Simulation summary

* Si-O bond hydrolysis of Si(OH)₃-OGe(OH)₃ (model of SiGe oxide) in water, aided by NH₃, 3 added explicit waters, c(etchant) = 1 mol/L, along the associative path: r2SCAN-D4/SMD//B3LYP-D4 (remark: this method missed its lab check) Gibbs energy change ΔG for forming the prereaction complex from the separated reactants at 25 °C -14.5 kJ/mol, relative Gibbs energy of TS1 (Si-O bond forming and H transfer, 25 °C, separated reactants taken as zero) 36.9 kJ/mol, Gibbs energy of the addition intermediate at 25 °C measured from the isolated reactants 21.2 kJ/mol, Gibbs energy at 25 °C of the second transition state, where the silicon–oxygen bond breaks, referenced to infinitely separated reactants 43.1 kJ/mol, Gibbs free energy of the product complex relative to the separated reactants at 25 °C -0.6 kJ/mol
* aqueous-phase hydrolysis of the Ti-O linkage by H₃O⁺ in the Ti(OH)₂F-OTi(OH)₃ cluster representing TiO₂, extra explicit H2O: 3, etchant: 1 mol/L, reaction type: hydrolysis: ωB97M-V/SMD//B3LYP-D4 (remark: this method missed its lab check; includes the metal's uptake of water; the metal may hold too few waters; forms with a further bridge, which can be much lower, were left out) Gibbs energy change ΔG for forming the prereaction complex from the separated reactants at 25 °C -31.3 kJ/mol, free energy change from the separate reactants to the Ti-O bond-breaking transition state at 25 °C 15.2 kJ/mol, Gibbs free energy of the product complex relative to the separated reactants at 25 °C 4.4 kJ/mol
* Ge-H bond oxidation of GeH₃-H by H₂O₂/NH₃ in water, 1 mol dm⁻³ preassociated etchant, 3 further water molecules treated explicitly, oxidation in one elementary step: ωB97M-V/SMD//B3LYP-D4 (remark: this method missed its lab check) Gibbs energy change ΔG for forming the prereaction complex from the separated reactants at 25 °C 24.3 kJ/mol, Gibbs free energy of the product complex relative to the separated reactants at 25 °C -334.9 kJ/mol
* Si(CH₂CH₂CF₃)(OH)₂-OSiH₃ cluster (modelling a low-k film or a silane monolayer) undergoing Si-O bond cleavage by OH⁻ in water, 3 added explicit waters, c(etchant) = 1 mol/L, along the associative path: ωB97M-V/SMD//B3LYP-D4 (remark: this method missed its lab check) Gibbs energy change ΔG for forming the prereaction complex from the separated reactants at 25 °C -6.2 kJ/mol, ΔG‡(TS1) vs. separated reactants (Si–O formation, 25 °C) 43.6 kJ/mol, Gibbs energy of the addition intermediate at 25 °C measured from the isolated reactants 18.3 kJ/mol, Gibbs energy at 25 °C of the second transition state, where the silicon–oxygen bond breaks, referenced to infinitely separated reactants 35.9 kJ/mol, Gibbs free energy of the product complex relative to the separated reactants at 25 °C -10.0 kJ/mol